Calculated properties

SnHf₂S₂Se₄ [P3m1], P = 3 GPa by HSE06+D3 => electron effective mass 0.41 mₑ
3R-MoSe2 [R3m] by LDA (VWN) => electron effective mass 0.56 mₑ [experiment: MoSe2 (P63/mmc): electron mass 0.8 m_e (monolayer)]
calcium molybdenum tungsten oxide (Ca₆MoWO₁₂) [R3̄] by PBEsol (remark: doubtful) => electron effective mass 4.33 mₑ
SnCdNaKS₄ [I4̄], [100]–[001] shear strain: +1.5% by LAK => electron effective mass 0.32 mₑ